Sr8CaP6 [R-3] / r2SCAN+rVV10 / electron occupation of the 3p subshell per phosphorus atom 4.9 / occupied P 3p band centre relative to the VBM -1.42 eV
La-In compound La5In [P-62m, hexagonal] / r2SCAN meta-GGA / electron occupation of the 5d subshell per lanthanum atom 2.3 / band center ε_5d − E_F of occupied La states -1.02 eV / electron occupation of the 4f subshell per lanthanum atom 0.1 / band center ε_4f − E_F of occupied La states -0.66 eV / electron occupation of the 5s subshell per indium atom 1.2 / band center ε_5s − E_F of occupied In states -5.34 eV
RbMn3Sb5 [P6/mmm] / r2SCAN+rVV10 / electron occupation of the 5p subshell per antimony atom 3.5 / band center ε_5p − E_F of occupied Sb states -3.13 eV
MgNiF5 [C2/c] / r2SCAN+U / electron occupation of the 3d subshell per nickel atom 7.8 / occupied Ni 3d band centre relative to the VBM -2.93 eV / electron occupation of the 2p subshell per fluorine atom 5.7 / occupied F 2p band centre relative to the VBM -2.43 eV
Rb2GaB5O10·4H2O [C2221, orthorhombic] / r2SCAN meta-GGA / electron occupation of the 1s subshell per hydrogen atom 0.4 / occupied H 1s band centre relative to the VBM -5.83 eV / electron occupation of the 2p subshell per boron atom 1.1 / occupied B 2p band centre relative to the VBM -4.37 eV / electron occupation of the 2p subshell per oxygen atom 5.0 / occupied O 2p band centre relative to the VBM -2.56 eV
Cs3Mn3V4O16 [P-1] / r2SCAN+U / electron occupation of the 2p subshell per oxygen atom 4.9 / occupied O 2p band centre relative to the VBM -3.29 eV
scandium [P63/mmc, hexagonal] / r2SCAN meta-GGA / electron occupation of the 3d subshell per scandium atom 1.9 / band center ε_3d − E_F of occupied Sc states -0.90 eV
Te3Se [Cmmm, orthorhombic] / r2SCAN+rVV10 / electron occupation of the 5s subshell per tellurium atom 1.9 / band center ε_5s − E_F of occupied Te states -11.61 eV / electron occupation of the 5p subshell per tellurium atom 3.9 / band center ε_5p − E_F of occupied Te states -3.48 eV / electron occupation of the 4p subshell per selenium atom 4.3 / band center ε_4p − E_F of occupied Se states -3.42 eV
lithium indium gallium iodide LiIn2GaI4 [P2/m, monoclinic] / r2SCAN+rVV10 / electron occupation of the 5s subshell per indium atom 1.9 / occupied In 5s band centre relative to the VBM -3.81 eV / electron occupation of the 5p subshell per indium atom 1.0 / electron occupation of the 4s subshell per gallium atom 1.9 / occupied Ga 4s band centre relative to the VBM -4.36 eV / electron occupation of the 4p subshell per gallium atom 1.2
gadolinium yttrium oxide GdY15O24 [C2, monoclinic] / r2SCAN meta-GGA / electron occupation of the 5d subshell per gadolinium atom 1.2 / occupied Gd 5d band centre relative to the VBM -1.99 eV / electron occupation of the 4f subshell per gadolinium atom 7.1 / occupied Gd 4f band centre relative to the VBM -1.69 eV / electron occupation of the 4d subshell per yttrium atom 1.2 / occupied Y 4d band centre relative to the VBM -1.98 eV
C12H9N2O5PV [P21/m, monoclinic] / r2SCAN+rVV10 / electron occupation of the 2p subshell per carbon atom 2.6 / occupied C 2p band centre relative to the VBM -6.06 eV / electron occupation of the 3p subshell per phosphorus atom 1.1 / occupied P 3p band centre relative to the VBM -6.98 eV / electron occupation of the 2p subshell per oxygen atom 4.9 / occupied O 2p band centre relative to the VBM -4.50 eV
Ti8CO3 [C2/m, monoclinic] / r2SCAN meta-GGA / electron occupation of the 3d subshell per titanium atom 2.8 / band center ε_3d − E_F of occupied Ti states -1.69 eV / electron occupation of the 2p subshell per carbon atom 3.4 / band center ε_2p − E_F of occupied C states -3.73 eV / electron occupation of the 2p subshell per oxygen atom 4.9 / band center ε_2p − E_F of occupied O states -7.18 eV
yttrium scandium antimonide YScSb [I4/mmm, tetragonal] / r2SCAN+rVV10 / electron occupation of the 4d subshell per yttrium atom 2.2 / band center ε_4d − E_F of occupied Y states -2.07 eV / electron occupation of the 3d subshell per scandium atom 1.9 / band center ε_3d − E_F of occupied Sc states -1.35 eV / electron occupation of the 5s subshell per antimony atom 1.5 / band center ε_5s − E_F of occupied Sb states -10.08 eV
francium manganese hydride Fr3MnH6 [Fm-3m, cubic] / r2SCAN meta-GGA / electron occupation of the 3d subshell per manganese atom 5.3 / band center ε_3d − E_F of occupied Mn states -4.28 eV / electron occupation of the 1s subshell per hydrogen atom 1.5 / band center ε_1s − E_F of occupied H states -4.18 eV
Ba5Zn4In [P4/mmm] / r2SCAN meta-GGA / electron occupation of the 5p subshell per indium atom 2.7 / band center ε_5p − E_F of occupied In states -0.95 eV
Ag-Au-Sn compound AgAu5Sn6 [C2/m, monoclinic] / r2SCAN meta-GGA / electron occupation of the 5p subshell per tin atom 2.6 / band center ε_5p − E_F of occupied Sn states -3.44 eV